Calculations on As2 B1 Sc4 (I4/mmm, tetragonal) with SCAN+rVV10 yield a density of states within about 0.2 eV of the Fermi level of 0.593 states/eV per atom.
With LDA, we obtain for Ca1 Hf1 Na2 Te4 (P2/m, monoclinic) (biaxially strained by -1% in the (010) plane) a theoretical smallest direct gap of 0.238 eV.
With r²SCAN+rVV10, we obtain for Cr1 Pd1 Se4 (P2/m, monoclinic) (NSP calculation) a density of states within about 0.4 eV of the Fermi level of 0.814 states/eV per atom.
Calculations on V6NiSn (Pm-3) with WC yield a density of states within about 0.2 eV of the Fermi level of 1.714 states/eV per atom.